Calculated properties

Within r²SCAN, an O atom (bonded to 2 In and 2 Zn; 3.22 Å from the defect) at an O vacancy holding one H (charge +1; as H on metal; the missing O was bonded to 2 In and 1 Zn; nearest metals In at 1.7 Å, In at 2.4 Å, Ga at 3.1 Å, Zn at 3.3 Å and In at 3.6 Å) in InGaZnO4 (amorphous, low density, 4.75 g/cm³) (remark: such values missed their lab check; a learned potential made the glass) is found to have a ¹⁷O NMR quadrupolar coupling parameter C_Q of 2.83 MHz and a quadrupolar asymmetry parameter ηQ of 0.17.
The band of the bend of OH bonded to Si (mixed with the Si-O stretch of OH bonded to Si; the lower in wavenumber of 2 such; one mode per cell) on dried a-SiO2 with strained, exposed Si and 1.4 × 10¹⁴ free OH groups per cm² (slab model with a cell area of 1.5 nm²) was studied in r2SCAN+rVV10 (remark: such values missed their lab check in r2SCAN+rVV10; one small patch, and a learned potential made the glass), where its harmonic wavenumber equals 835 cm^-1 and its harmonic wavenumber with deuterium substituted for hydrogen equals 697 cm^-1.